Computed values

With LDA, we obtain for SrPbHf2O6 in Imm2 an atomic volume of 13.3 A^3/atom.
With r2SCAN, we obtain for Cu2InAlTe4 in I-42m an atomic volume of 28.8 A^3/atom.